formula & space group & method & result \\
\hline
Ga$_2$IrNiFe$_2$Mn$_2$ & P$\bar{4}$m2 & DFT (r2SCAN) & Ir 5d PDOS per atom integrated over occupied states 8.1; occupied Ir 5d band center relative to the Fermi level -3.22 eV; Ga 4s PDOS per atom integrated over occupied states 1.3; occupied Ga 4s band center relative to the Fermi level -7.62 eV; Ga 4p PDOS per atom integrated over occupied states 2.7; occupied Ga 4p band center relative to the Fermi level -3.90 eV \\
ReNd$_3$O$_7$ & Cmcm & DFT (r2SCAN) & Nd 5d PDOS per atom integrated over occupied states 1.2; band center ε_5d − E$_{VBM}$ of occupied Nd states -4.40 eV; Re 5d PDOS per atom integrated over occupied states 4.3; band center ε_5d − E$_{VBM}$ of occupied Re states -4.73 eV; O 2p PDOS per atom integrated over occupied states 4.9; band center ε_2p − E$_{VBM}$ of occupied O states -4.06 eV \\
Cr$_3$Co$_5$O$_{16}$ & Cm & r²SCAN+U & Co 3d PDOS per atom integrated over occupied states 7.0; occupied Co 3d band center relative to the Fermi level -3.17 eV; Cr 3d PDOS per atom integrated over occupied states 3.9; occupied Cr 3d band center relative to the Fermi level -3.48 eV; O 2p PDOS per atom integrated over occupied states 4.8; occupied O 2p band center relative to the Fermi level -3.53 eV \\
In$_2$Ca$_6$NSe & Fm$\bar{3}$m & r²SCAN+rVV10 & Se 4p PDOS per atom integrated over occupied states 5.4; band center ε_4p − E$_{VBM}$ of occupied Se states -3.77 eV \\
CuAu6Zn5 & Cmmm & DFT (r2SCAN) & Cu 3d PDOS per atom integrated over occupied states 9.8; occupied Cu 3d band center relative to the Fermi level -2.60 eV; Au 5d PDOS per atom integrated over occupied states 9.8; occupied Au 5d band center relative to the Fermi level -5.08 eV; Zn 3d PDOS per atom integrated over occupied states 10; occupied Zn 3d band center relative to the Fermi level -7.88 eV \\
C$_{10}$H$_6$Ag$_2$N$_{10}$O$_6$ & C2/c & r²SCAN+rVV10 & N 2p PDOS per atom integrated over occupied states 2.8; band center ε_2p − E$_{VBM}$ of occupied N states -5.87 eV; H 1s PDOS per atom integrated over occupied states 0.6; band center ε_1s − E$_{VBM}$ of occupied H states -6.96 eV \\
Pt$_6$CaB$_4$ & P$\bar{3}$m1 & DFT (r2SCAN) & Pt 5d PDOS per atom integrated over occupied states 8.9; occupied Pt 5d band center relative to the Fermi level -3.64 eV; B 2p PDOS per atom integrated over occupied states 2.6; occupied B 2p band center relative to the Fermi level -4.88 eV \\
In$_3$PtCa$_3$Si$_2$ & P$\bar{6}$2m & DFT (r2SCAN) & Si 3p PDOS per atom integrated over occupied states 3.6; occupied Si 3p band center relative to the Fermi level -2.01 eV \\